First-principles data

* ordered Ge0.5Sn1.5C3 (Cm): RPBE mean density of states in a window of roughly ±0.2 eV centred on EF 0.236 states/eV per atom
* ordered Mg0.5Cd0.5Te (P4/mmm), -1% axial strain in the [001] direction: revPBE mean density of states in a window of roughly ±0.2 eV centred on EF 0.219 states/eV per atom, Fermi velocity averaged over the Fermi surface 4.404 10⁵ m/s